{"formula": "ZrPt5Au2", "sg": "Fmmm, no. 69", "case": "Mössbauer hyperfine parameters of 197Au", "xc": "DFT-r2SCAN", "quadrupole splitting (Au) [mm/s]": 0.66, "field gradient Vzz (Au) [×10²¹ V/m²]": 6.19, "field gradient's asymmetry (Au)": 0.24}
{"formula": "Mn2FeSnO6", "sg": "P1, no. 1", "xc": "DFT-r2SCAN", "Curie Weiss temperature [K]": -392, "magnon bandwidth [meV]": 50, "spin wave stiffness [meV Å²]": 70, "exchange stiffness [pJ/m]": 1.0}
{"formula": "La5Ir2Sn", "sg": "I4/mcm", "case": "193Ir Mössbauer spectrum", "xc": "DFT-r2SCAN", "quadrupole splitting (Ir) [mm/s]": -1.25, "field gradient Vzz (Ir) [×10²¹ V/m²]": -7.30, "field gradient's asymmetry (Ir)": 0.83}
{"formula": "IrAuB", "sg": "Fddd, no. 70", "xc": "DFT-r2SCAN", "quadrupole coupling size (Au) [MHz]": 267, "highest NQR line (Au) [MHz]": 141}
{"formula": "gamma-TeO2", "case": "iron at the tellurium position (Fe_Te), at the allowed chemical potentials that minimize its formation energy", "xc": "r²SCAN with HSE06 band edges", "formation energy with Fermi level at valence band top (charge +2) [eV]": 0.85, "formation energy with Fermi level at valence band top (charge +1) [eV]": 1.09, "formation energy with Fermi level at valence band top (charge 0) [eV]": 2.10}
{"formula": "LaFeTeO6", "sg": "P-31c, no. 163", "xc": "r²SCAN+SOC", "orbital moments (spins along [0.11 0 1], Fe) [μB]": 0.015, "orbital moments (spins along [1 0 −0.03], Fe) [μB]": 0.014}
{"formula": "SrMg5Au2", "sg": "Immm, no. 71", "case": "Mössbauer hyperfine parameters of 197Au", "xc": "DFT-r2SCAN", "quadrupole splitting (Au) [mm/s]": -0.68, "field gradient Vzz (Au) [×10²¹ V/m²]": -6.33, "field gradient's asymmetry (Au)": 0.23}
{"formula": "Sr2Fe2O5", "sg": "Fmmm", "xc": "DFT-r2SCAN", "fastest magnon speed [km/s]": 28}
{"formula": "diamond cubic Si", "sg": "Fd-3m", "case": "Al on Si's site next to B on Si's site", "xc": "DFT-HSE06", "binding energy (positive if they attract) (Fermi level at mid-gap) [eV]": -0.27, "binding energy (positive if they attract) (Fermi level at the conduction band's bottom) [eV]": -0.27}
{"formula": "Pu2Pt2Sn", "sg": "P4/mbm", "xc": "DFT-r2SCAN", "field gradient Vzz (Pt) [×10²¹ V/m²]": 29.4, "field gradient's asymmetry (Pt)": 0.23}
{"formula": "Ca2FeMoO6", "sg": "P21/c, no. 14", "xc": "r²SCAN+U", "mean Bader basin volume (Ca) [Å³]": 11.3, "mean Bader basin volume (Fe) [Å³]": 7.5, "mean Bader basin volume (Mo) [Å³]": 9.1, "mean Bader basin volume (O) [Å³]": 12.7}
{"formula": "CdAlSbSe", "sg": "R3m, no. 160", "xc": "r²SCAN+rVV10", "rms displacement at 298 K (Se, c) [Å]": 0.110, "rms displacement at 298 K (Se, perpendicular to c) [Å]": 0.122}
{"formula": "K2HgSiS4", "sg": "C2, no. 5", "xc": "r²SCAN+rVV10", "field gradient Vzz (Hg) [×10²¹ V/m²]": -57.2, "field gradient's asymmetry (Hg)": 0.22, "quadrupole coupling size (Hg) [MHz]": 536, "highest NQR line (Hg) [MHz]": 270}
{"formula": "IrGa2", "sg": "Cmcm, no. 63", "case": "mobile holes (h⁺)", "xc": "HSE06+SOC", "highest power factor over relaxation time (600 K) [×10¹⁰ W/(m K² s)]": 0.38, "highest power factor over relaxation time (900 K) [×10¹⁰ W/(m K² s)]": 0.96}
{"formula": "LaPd2SnSb", "sg": "P4/nmm, no. 129", "xc": "DFT-r2SCAN", "universal anisotropy index": 0.27}
{"formula": "NiIr3", "sg": "R-3m, no. 166", "xc": "r²SCAN+SOC", "orbital moments (spins along a, Ni) [μB]": 0.024}
{"formula": "Ag3SbSe2S2", "sg": "C2", "xc": "r²SCAN+rVV10", "rms displacement along one axis at 0 K (Ag) [Å]": 0.055, "rms displacement along one axis at 0 K (Sb) [Å]": 0.040, "rms displacement along one axis at 0 K (Se) [Å]": 0.049, "rms displacement along one axis at 0 K (S) [Å]": 0.056}
{"formula": "Ti6FeIr", "sg": "I4/mmm", "case": "193Ir Mössbauer spectrum", "xc": "DFT-r2SCAN", "quadrupole splitting (Ir) [mm/s]": -1.56, "field gradient Vzz (Ir) [×10²¹ V/m²]": -10.1, "field gradient's asymmetry (Ir)": 0.00}
{"formula": "monoclinic ZrO2", "case": "complex of gallium at the zirconium position and niobium at the zirconium position (Ga_Zr–Nb_Zr)", "xc": "DFT-HSE06", "remark": "some electrons of Ga_Zr(-3) may be the host's own", "binding energy (positive if they attract) (Fermi level at the conduction band's bottom) [eV]": -0.16}
{"formula": "Hf3O3N2", "sg": "Cm, no. 8", "case": "aluminum at the hafnium position (Al_Hf), under growth conditions most conducive to the defect, on the 2a site at (0.73, 0, 0.88)", "xc": "r²SCAN with HSE06 band edges", "formation energy with Fermi level at valence band top (charge 0) [eV]": 3.17, "formation energy with Fermi level at valence band top (charge -1) [eV]": 4.08}
{"formula": "Rb5LiO2Te", "sg": "P4/mmm", "case": "Li on Rb's site, site 4i at 0 0.5 0.26, in the growth that favours it most", "xc": "r²SCAN+rVV10 with HSE06 band edges", "formation energy with Fermi level in mid gap [eV]": 1.05}
{"formula": "Fe3Te3O9(TeO3)", "sg": "P21/c, no. 14", "xc": "DFT-r2SCAN", "Neel temperature [K]": 60, "mean field temperature [K]": 244, "magnon bandwidth [meV]": 29, "fastest magnon speed [km/s]": 7.9, "slowest magnon speed [km/s]": 0.73}
{"formula": "PtTe2–1L-BiOCl interface", "xc": "r²SCAN+rVV10 with HSE06 band edges", "remark": "this method failed a lab check: a barrier's change between two contacts, against spectra", "electron barrier [eV]": -0.256}
{"formula": "ErAu on AlGaAs2(110)", "xc": "r²SCAN with HSE06 band edges", "remark": "this method failed its lab check; 4f levels left out", "electron barrier [eV]": 0.57, "hole barrier [eV]": 1.16}
{"formula": "Cs2LiMn(CN)6", "sg": "C2/m, no. 12", "xc": "DFT-r2SCAN", "effective density of valence states at 300 K [per cm³]": 1.1e+20, "distance to the next valence band of its spin [eV]": 2.41, "distance to the valence top of the other spin [eV]": 1.13}
{"formula": "Ti2Mo4Si5", "sg": "Ibam, no. 72", "xc": "DFT-r2SCAN", "energy above hull [meV/atom]": 14}
{"formula": "FeCl6", "sg": "P-1, no. 2", "xc": "r²SCAN+U+rVV10", "electron density of states mass [m_e]": 9.5, "effective density of conduction states at 300 K [per cm³]": 7.3e+20, "distance to the next conduction band of its spin [eV]": 1.02, "hole mass [m_e]": 2.4, "hole density of states mass [m_e]": 2.4, "effective density of valence states at 300 K [per cm³]": 9e+19}
{"formula": "Sr5As4", "sg": "Cmce, no. 64", "xc": "r²SCAN+SOC", "remark": "The undoped crystal's own electrons and holes change the coefficient by 10 μV/K or more up to 10¹⁸ per cm³ at 600 K and up to 10¹⁹ at 900 K, and the second set's often at heavier doping and lower temperature too. Those values hang on the gap, and on giving electrons and holes the same relaxation time. r2SCAN usually makes a gap too narrow. HSE06 gives these bands a gap of 1.03 eV", "undoped carriers of each sign (300 K) [per cm³]": 1.7e+14}
{"formula": "Ni2PtAu", "sg": "P4/mmm, no. 123", "xc": "r²SCAN+SOC", "orbital moments (spins along c, Ni) [μB]": 0.036, "orbital moments (spins along c, Pt) [μB]": 0.112, "orbital moments (spins along a, Ni) [μB]": 0.023, "orbital moments (spins along a, Pt) [μB]": 0.124}
{"formula": "Y4AsP2", "sg": "Cmcm, no. 63", "xc": "DFT-r2SCAN", "field gradient Vzz (As) [×10²¹ V/m²]": 8.82, "field gradient's asymmetry (As)": 0.60, "quadrupole coupling size (As) [MHz]": 66.3, "highest NQR line (As) [MHz]": 35.1, "field gradient Vzz (P) [×10²¹ V/m²]": 0.49, "field gradient's asymmetry (P)": 0.60}
{"formula": "SrIrN", "sg": "P42/mmc, no. 131", "xc": "DFT-r2SCAN", "daylight through a 10 nm film [%]": 51}
{"formula": "Nb4FeGa", "sg": "P4/mcc", "xc": "r²SCAN+SOC", "orbital moments (spins along a, Fe) [μB]": 0.039}